Compound; Method; Remark; Result
Ti(HBr)(NH2)Br3* formation from Ti(NH3)Br4* on N/Ti-terminated TiN(100); rev-vdW-DF2; further bonds break past the saddle; "N-H distance in the transition state (breaking bond) 1.58 Å; Br-H distance in the transition state (forming bond) 1.57 Å; magnitude of the transition state's imaginary frequency (rigid slab) 181 cm-1; net Bader charge on the adsorbate in the transition state -0.76 e; zero-point correction to the forward barrier -0.17 eV"
CNH2(ads) → CNH(ads) + H(ads) on ε-TaN(10-11) (N termination); rev-vdW-DF2; -; "N-H distance in the transition state (breaking bond) 1.35 Å; magnitude of the transition state's imaginary frequency (rigid slab) 1463 cm-1; net Bader charge on the adsorbate in the transition state -0.96 e; zero-point correction to the forward barrier -0.16 eV"